First-principles data

| Compound | Space group | Case | Method | Result |
|---|---|---|---|---|
| Al<sub>5</sub>Co<sub>2</sub>Rh<sub>2</sub>Ru(010) surface | Cm | slab thickness = 6.2 Å | DFT-PBEsol | surface energy per unit area 2.43 J m⁻² |
| cubic boron phosphide | - | Mn<sub>B</sub> center, 1 out of 27 | DFT-r2SCAN | lattice parameter a 4.560 Å; average distance from the dopant site to its 4 nearest neighbors 2.110 Å; atomic volume change ΔΩ/Ω<sub>0</sub> 1.535 % |